Calculated properties

According to hybrid DFT (HSE06), polar Pca2₁ HfO2 containing In on 6.25% of cation sites together with compensating O-site vacancies on 1.56% of O sites (fully relaxed, one Hf30In2O63 special quasirandom structure (SQS), single-domain, x_1 along the long axis and x_3 along P, with P referenced to fluorite) (remark: not checked against measurements) has a C11 of 365 GPa, a C22 of 408 GPa, a C33 of 411 GPa, a C23 of 134 GPa, a C13 of 108 GPa and a C12 of 143 GPa.
According to DFT (LDA), Zn-Zr co-doped wurtzite AlN with 16.7% Zn and 16.7% Zr on the cation sites ((0001) layer biaxially strained by +1%, one quasi-random Al32Zn8Zr8N48 structure, one polar domain) (remark: not checked against measurements) has a C11 of 303 GPa, a C12 of 141 GPa, a C13 of 127 GPa, a C33 of 231 GPa and a C44 of 94 GPa.